Relaxed structures from a DFT study of the gas-phase protolysis MoCp2Cl2 + CH3OH → Mo(CH3O)CpCl2 + CpH

They can include metastable forms and fragments. Learned potentials proposed many of the starting structures.

A free molecule (6 C, 2 Cl, 8 H, 1 Mo and 1 O atoms, triplet), relaxed in ωB97X-D3(BJ):
18
pbc="F F F"
Mo 0.47 0.39 0.102
C -1.561 2.58 0.401
H -2.122 2.199 1.268
H -2.249 3.099 -0.285
H -0.793 3.281 0.76
O -0.966 1.498 -0.304
C 1.606 -1.586 -0.658
H 2.67 -1.549 -0.887
C 1.046 -1.826 0.613
H 1.59 -2.027 1.535
C -0.377 -1.692 0.492
H -1.096 -1.806 1.302
C -0.674 -1.404 -0.871
H -1.665 -1.21 -1.28
C 0.55 -1.307 -1.578
H 0.67 -1.062 -2.634
Cl 0.427 0.995 2.355
Cl 2.473 1.426 -0.329

A free molecule (6 C, 2 Cl, 8 H, 1 Mo and 1 O atoms, singlet), relaxed in ωB97X-D3(BJ):
18
pbc="F F F"
Mo -0.12 0.099 -0.128
C -2.469 1.84 -0.817
H -1.882 2.599 -1.358
H -2.916 1.137 -1.537
H -3.254 2.322 -0.214
O -1.606 1.124 0.055
C 1.691 0.082 1.158
H 2.112 1.024 1.508
C 2.169 -0.676 0.035
H 2.943 -0.35 -0.657
C 1.372 -1.808 -0.105
H 1.416 -2.521 -0.926
C 0.373 -1.793 0.926
H -0.4 -2.548 1.066
C 0.612 -0.649 1.764
H 0.088 -0.394 2.685
Cl 0.912 1.642 -1.557
Cl -1.039 -1.129 -1.898

The reactants' complex (11 C, 2 Cl, 14 H, 1 Mo and 1 O atoms, singlet), relaxed in ωB97X-D3(BJ):
29
pbc="F F F"
Mo 0.418 0.691 -0.666
C -1.441 -0.536 -1.016
H -1.724 -1.34 -0.338
C -1.791 0.844 -0.907
H -2.439 1.261 -0.141
C -1.207 1.566 -2.004
H -1.287 2.632 -2.209
C -0.564 0.606 -2.825
H 0.024 0.825 -3.712
C -0.688 -0.663 -2.223
H -0.216 -1.574 -2.582
C 1.269 0.572 1.542
H 1.704 -0.351 1.915
C 1.942 1.555 0.768
H 2.989 1.522 0.475
C 1.002 2.578 0.407
H 1.219 3.486 -0.15
C -0.251 2.169 0.932
H -1.176 2.736 0.851
C -0.09 0.914 1.613
H -0.866 0.309 2.081
Cl 1.705 -1.401 -0.641
Cl 2.197 1.354 -2.195
C -0.175 -3.581 2.043
H -0.916 -3.796 2.829
H -0.275 -4.349 1.254
H 0.834 -3.668 2.486
O -0.43 -2.277 1.552
H 0.232 -2.084 0.862
